Task: estimate the r2SCAN result for Y8ZrN6 in R-3.
Answer: formation energy -1.5 eV per atom

Q: What does r2SCAN give for WMnB2 in Amm2?
A: The formation energy is -0.4 eV per atom.

Task: estimate the r2SCAN+rVV10 result for BaAg3Al2 in Cmcm.
Answer: density 6.47 g/cm³, energy above competing phases -13 meV/atom, cohesive energy 3.48 eV/atom and states at Fermi level 0.45 per eV per atom

Q: What does r2SCAN give for tetragonal CdSiP2 in #122?
A: The bulk modulus is 83 GPa.
In experiments on it, the bulk modulus is 97 GPa (chalcopyrite).

Q: What does isotropic Eliashberg theory in r2SCAN give for Lu3Pt4 in R-3?
A: The superconducting temperature by isotropic Eliashberg theory in r2SCAN is 0.0 K.

Task: estimate the r2SCAN result for Ni3(O2)4 in R-3.
Answer: volume 9 Å³ per atom

Q: What does r2SCAN+rVV10 give for the (211) surface of ZnIn2GeAs4 in I-42m?
A: The surface energy is 0.8 J/m².

Q: What does r2SCAN give for orthorhombic TaCo2B3 in #62?
A: The volume is 9 Å³ per atom.

Q: What does a photodiode's simulation (drift-diffusion, with HSE06's gap and carriers and r2SCAN+rVV10's spectrum) give for orthorhombic SrAu2SiSe4 in #23?
A: The bandwidth-efficiency product is 0.00 GHz and the quantum efficiency at 850 nm is 0.00 %.

Q: What does r2SCAN give for tetragonal KCo2P2(001) surface in #139 (no spin)?
A: The surface energy is 0.4 J/m².

Task: estimate the phonons at Γ and the response to a field (r2SCAN) result for beta-GaO(OH).
Answer: static permittivity, as AMSET was given it 11.9 and polar phonon's effective energy 76 meV

Task: estimate the HSE06 result for tetragonal CaMg2F6 in #136.
Answer: theoretical least direct gap 9.18 eV

Q: What does r2SCAN give for monoclinic BiNiO3(111) surface in #14?
A: The surface energy is 1.0 J/m².

Q: What does G0W0@r2SCAN, before the exciton give for monoclinic LiBeN in #14?
A: The theoretical band gap by G0W0, before the exciton is 4.72 eV.

Task: estimate the Ziman's formula (on r2SCAN's electron-phonon coupling, with PBEsol's spin-orbit correction) result for rhombohedral InSnO2 in #166.
Answer: rise of the phonon-limited resistivity with temperature at 300 K in r2SCAN, with any correction for spin-orbit coupling 0.355 % per K

Task: estimate the HSE06+D3 result for rhombohedral Bi2Sb2S3 in #166.
Answer: formation energy -0.3 eV per atom